Q: What does rev-vdW-DF2 give for In4SnPb3 [#121] (remark: doubtful: it includes the strain energy of another functional's geometry)?
A: The enthalpy of mixing ΔH_mix from the I-4m2 end members InSn and InPb is -5.329 meV per atom.